Calculated properties

## ScNiCu (Cmcm), (100) surface, 3.9 Å film
r²SCAN results
workfunction: 3.95 eV

## CoVO4 (cobalt vanadium oxide) (Cmcm, #63), (100) surface, slab thickness = 8.1 Å
r²SCAN results
remark: doubtful: the run may have ended in a false, metastable or unconverged electronic or spin state
workfunction: 6.04 eV

## WRu2Si (tungsten ruthenium silicide), film, in (110) orientation,, slab thickness of about 8 Å, surface indexed in the ordered cell
r²SCAN results
workfunction: 4.69 eV

## HfGaAl intermetallic (P4/nmm, #129), (001) surface, slab thickness = 7.0 Å
optB88-vdW results
workfunction: 4.30 eV